First-principles data

Within r2SCAN on PBEsol geometries, W-site V at an edge dislocation with b ∥ ⟨100⟩ in W in Im3̄m, cubic (Burgers vector ⟨100⟩, line along ⟨011⟩, glide plane (011), one defect per 8.9 Å of line) (remark: this method missed its lab check) is found to have a defect–dislocation interaction energy, with attraction counted as positive of 0.62 eV.

Y replacing Ga at an edge-type threading dislocation with an a-type Burgers vector in GaN in P6₃mc, hexagonal (Burgers vector 1/3⟨11-20⟩, line along [0001], glide plane (1-100), core structure: 5/7 ring, one defect per 10.4 Å of line) was studied in r²SCAN (remark: this method missed its lab check in Si), where its binding energy to the dislocation in charge state 0 (positive = attractive) equals 1.83 eV.

Cl substituting for S at an undissociated screw dislocation in ZnS in F4̄3m, cubic (Burgers vector 1/2⟨110⟩, line along ⟨110⟩, core structure: shuffle set, in the middle of a six-membered ring, one defect per 15.2 Å of line) was studied in r²SCAN (remark: this method missed its lab check in Si; the core shifts or is rebuilt, so it depends on the defects' spacing), where its binding energy to the dislocation in charge state +1 (positive = attractive) equals 0.60 eV.

Within RPBE on PBEsol geometries, gallium replacing tantalum at the pure screw (1/2)⟨111⟩ dislocation in Ta in Im3̄m, cubic (Burgers vector 1/2⟨111⟩, line along ⟨111⟩, one defect per 8.5 Å of line) (remark: the same calculation in r2SCAN missed its lab check) is found to have a defect–dislocation interaction energy, with attraction counted as positive of 0.33 eV.

Within dielectric-dependent r2SCAN hybrid on r2SCAN geometries, O_C at a Lomer edge dislocation in C in Fd3̄m, cubic (Burgers vector 1/2⟨110⟩, line along ⟨110⟩, glide plane (001), core structure: 5/7 ring, one defect per 10.1 Å of line) (remark: the same calculation in r2SCAN missed its lab check in Si; the crystal between the cell's cores is strongly sheared) is found to have a binding energy to the dislocation in charge state 0 (positive = attractive) of 4.36 eV.

Within GGA-PBEsol, manganese on the zirconium site at the prism-plane a-type edge dislocation in Zr in P6₃/mmc, hexagonal (Burgers vector 1/3⟨11-20⟩, line along [0001], glide plane (1-100), one defect per 10.2 Å of line) (remark: the same calculation in r2SCAN missed its lab check in other metals) is found to have a defect–dislocation interaction energy, with attraction counted as positive of 0.76 eV.

Ge_i at the Lomer dislocation in Ge in Fd3̄m, cubic (Burgers vector 1/2⟨110⟩, line along ⟨110⟩, glide plane (001), core structure: 5/7 ring, one defect per 16.1 Å of line) was studied in r²SCAN (remark: this method missed its lab check in Si; the crystal between the cell's cores is strongly sheared), where its binding energy to the dislocation in charge state 0 (positive = attractive) equals 2.23 eV.

S substituting for C at the Si core of the Lomer edge dislocation in SiC in F4̄3m, cubic (Burgers vector 1/2⟨110⟩, line along ⟨110⟩, glide plane (001), core structure: 5/7 ring, one defect per 12.3 Å of line) was studied in HSE06 on r2SCAN geometries (remark: the same calculation in r2SCAN missed its lab check in Si; may be much too strong, as the cell's other dislocations add to the shear; the crystal between the cell's cores is strongly sheared), where its defect–dislocation binding energy at EF = EV + 0.34 eV, positive for attraction equals 2.81 eV and its defect–dislocation binding energy at EF = EV + 2.18 eV, positive for attraction equals 3.09 eV.

Gold on the aluminum sublattice at the Sb-core 30° Shockley partial dislocation in AlSb in F4̄3m, cubic (Burgers vector 1/6⟨112⟩, line along ⟨110⟩, glide plane (111), core structure: glide set, with its core atoms paired along the line, one defect per 17.5 Å of line) was studied in HSE06 on r2SCAN geometries (remark: the same calculation in r2SCAN missed its lab check in Si), where its binding energy to the dislocation in charge state 0 (positive = attractive) equals 1.13 eV.

Within HSE06 on r2SCAN geometries, F interstitial at the In-core 30° Shockley partial dislocation in InP in F4̄3m, cubic (Burgers vector 1/6⟨112⟩, line along ⟨110⟩, glide plane (111), core structure: glide set, with its core atoms paired along the line, one defect per 16.7 Å of line) (remark: the same calculation in r2SCAN missed its lab check in Si; includes the potential of a charged line, which depends on the cell) is found to have a defect–dislocation binding energy at EF = EV + 0.83 eV, positive for attraction of 1.68 eV and a defect–dislocation binding energy at EF = EV + 1.33 eV, positive for attraction of 0.68 eV.

In on Ga's site at the Ga core of the 90° Shockley partial in GaP in F-43m (Burgers vector 1/6⟨112⟩, line along ⟨110⟩, glide plane (111), core structure: glide set, with the double-period reconstruction, one defect per 15.4 Å of line) was studied in HSE06 on r2SCAN geometries (remark: the same calculation in r2SCAN missed its lab check in Si), where its binding energy to the dislocation in charge state 0 (positive = attractive) equals 0.30 eV.

Sn substituting for Ga at the Ga core of a 30° Shockley partial in GaAs in F4̄3m, cubic (Burgers vector 1/6⟨112⟩, line along ⟨110⟩, glide plane (111), core structure: glide set, with its core atoms paired along the line, one defect per 16.0 Å of line) was studied in HSE06 on r2SCAN geometries (remark: the same calculation in r2SCAN missed its lab check in Si; includes the potential of a charged line, which depends on the cell), where its binding energy to the dislocation in charge state +1 (positive = attractive) equals 0.64 eV.

K_i at the core of the undissociated 60° dislocation in Si in Fd3̄m, cubic (Burgers vector 1/2⟨110⟩, line along ⟨110⟩, glide plane (111), core structure: glide set, with a 5/7 ring and its core atoms paired along the line, one defect per 15.4 Å of line) was studied in dielectric-dependent r2SCAN hybrid on r2SCAN geometries (remark: the same calculation in r2SCAN missed its lab check), where its binding energy to the dislocation in charge state +1 (positive = attractive) equals 4.52 eV.

Within dielectric-dependent r2SCAN hybrid on r2SCAN geometries, Si on Sb's site at the Sb core of the 30° Shockley partial in GaSb in F-43m (Burgers vector 1/6⟨112⟩, line along ⟨110⟩, glide plane (111), core structure: glide set, with its core atoms paired along the line, one defect per 17.3 Å of line) (remark: the same calculation in r2SCAN missed its lab check in Si; includes the potential of a charged line, which depends on the cell; an electronic state is unsure) is found to have a binding energy to the dislocation in charge state -1 (positive = attractive) of 0.24 eV.

Within HSE06 on r2SCAN geometries, Na substituting for Zn at an undissociated screw dislocation in ZnTe in F4̄3m, cubic (Burgers vector 1/2⟨110⟩, line along ⟨110⟩, lowest core structure found, one defect per 17.3 Å of line) (remark: the same calculation in r2SCAN missed its lab check in Si) is found to have a binding energy to the dislocation in charge state -1 (positive = attractive) of 0.87 eV.

H interstitial at the Al-core 30° Shockley partial dislocation in AlAs in F4̄3m, cubic (Burgers vector 1/6⟨112⟩, line along ⟨110⟩, glide plane (111), core structure: glide set, with its core atoms paired along the line, one defect per 16.1 Å of line) was studied in dielectric-dependent r2SCAN hybrid on r2SCAN geometries (remark: the same calculation in r2SCAN missed its lab check in Si; includes the potential of a charged line, which depends on the cell), where its dislocation binding energy with the Fermi level at the middle of the band gap, positive if attractive, defect charge -1 in the bulk and +1 at the dislocation core equals 2.24 eV.

Ta on Ni's site at the 1/2⟨110⟩ edge dislocation in Ni in Fm-3m (Burgers vector 1/2⟨110⟩, line along ⟨112⟩, glide plane (111), one defect per 8.7 Å of line) was studied in r2SCAN on RPBE geometries (remark: this method missed its lab check), where its defect–dislocation interaction energy, with attraction counted as positive equals 0.59 eV.

C_i at the 1/2⟨110⟩ 60° dislocation in Au in Fm3̄m, cubic (Burgers vector 1/2⟨110⟩, line along ⟨110⟩, glide plane (111), one defect per 8.7 Å of line) was studied in GGA-PBEsol (remark: the same calculation in r2SCAN missed its lab check in other metals), where its defect–dislocation interaction energy, with attraction counted as positive equals 0.53 eV.

Within r²SCAN, silicon on the phosphorus sublattice at the Al-core 30° Shockley partial dislocation in AlP in F4̄3m, cubic (Burgers vector 1/6⟨112⟩, line along ⟨110⟩, glide plane (111), core structure: glide set, with its core atoms paired along the line, one defect per 15.5 Å of line) (remark: this method missed its lab check in Si) is found to have a binding energy to the dislocation in charge state 0 (positive = attractive) of 1.05 eV.